{"compound": "Cu₂Ga₂MgZn", "space_group": "P3̄m1", "method": "BEEF-vdW", "formation energy [eV per atom]": -0.06}
{"compound": "PbSn₄Te₅", "space_group": "R3̄m", "method": "vdW-DF2", "formation energy [eV per atom]": -0.34}
{"compound": "SiTe₃Tl", "space_group": "P3̄1m", "method": "r²SCAN+SOC", "remark": "doubtful: it includes the strain energy of another functional's geometry", "formation energy [eV per atom]": -0.11}
{"compound": "In3AlPSb3", "space_group": "R3m", "method": "PBEsol", "formation energy [eV per atom]": -0.10}